Calculations on tetragonal PtPdAgGa (P4mm) with DFT (PBEsol) yield a ΔH_f of -0.4 eV per atom. Calculations on rhombohedral Y2Ir3Rh (R-3m) with DFT (PBEsol) yield a ΔH_f of -0.8 eV per atom. Calculations on orthorhombic Ag5Se2S (Imm2) with PET-OMAD-S (machine-learned potential) yield a ΔH_f of 0.0 eV per atom. With PET-MAD-S 1.6 (machine-learned potential), we obtain for RuPd3Si4 (Pm) a ΔH_f of -0.5 eV per atom. With r2SCAN meta-GGA, we obtain for Na6OTe2 (P-3m1) a ΔH_f of -1.2 eV per atom. Calculations on tetragonal Y2Sb (I4/mmm) with DFT (PBEsol) yield a ΔH_f of -0.9 eV per atom. With DFT (PBEsol), we obtain for tetragonal Ti5Mn4Cu (P4/mmm) a ΔH_f of -0.3 eV per atom. Calculations on rhombohedral In8NAs7 (R3) with r2SCAN meta-GGA yield a ΔH_f of -0.2 eV per atom.